Calculated properties

r2SCAN with HSE06 band edges gives a BePd electrode on amorphous ZrO2 (remark: a learned potential made the glass; doubtful) a p-type SBH of 3.941 eV.
r2SCAN+rVV10 gives a cubic ScPt3 (100)/tetragonal BiOI (001) junction (remark: this method failed a lab check: work of separation) an ideal work of separation (W_sep) of 0.89 J m⁻².
r2SCAN+rVV10 gives a cubic YZn (100)/tetragonal HgCdTe2 (100) [zincblende (110)] junction (remark: this method failed a lab check: work of separation) an ideal work of separation (W_sep) of 2.21 J m⁻².
r2SCAN with HSE06 band edges predicts that a crystalline Zr3AlC4 electrode on amorphous Al2O3, with 7 interfacial O atoms per nm² (remark: a learned potential made the glass; doubtful) has a p-type SBH of 3.909 eV.
r2SCAN with HSE06 band edges gives CdS (10-10) with a K overlayer (remark: this method failed a lab check: a barrier's change between two contacts on one III–V crystal; this method failed a lab check: a barrier's change between two nitrides or other such compounds on Si or Ge) an n-type SBH of -0.43 eV and a p-type SBH of 2.60 eV.
r2SCAN+rVV10 gives a rock-salt ThGe (100)/cubic GaAs (110) junction (remark: this method failed a lab check: work of separation) an ideal work of separation (W_sep) of 1.12 J m⁻².
r2SCAN+rVV10 with HSE06 band edges predicts that Fm-3m TiN(100) on F-43m ScNiSb(100) (remark: this method failed a lab check: a barrier's change between two metals on one substrate) has an n-type SBH of 0.14 eV and a p-type SBH of 0.22 eV.
r2SCAN with hybrid band edges predicts that amorphous Si1O0.44N1.04 on InAlAs2 (remark: a learned potential made the glass; this method failed its lab check) has an electron barrier height of 2.588 eV and a hole barrier height of 1.84 eV.